DFT results

Calculations on TlAgPtF6 (P312) with HSE06 yield a theoretical minimum direct energy gap of 3.558 eV and a direction-averaged hole mass mh (harmonic mean) of 2.819 m₀.
With r²SCAN+D3(BJ), we obtain for C₂P₂O₆S₂ (C2/c) (pressure: 6 GPa) a direction-averaged hole mass mh (harmonic mean) of 0.948 m₀.
With MS0, we obtain for Hf2N2Se (P63/mmc) an electron effective mass of 0.43 m₀.
With r²SCAN, we obtain for In₂CaGe (Fm3̄m) a cell volume per atom of 25 Å^3/atom.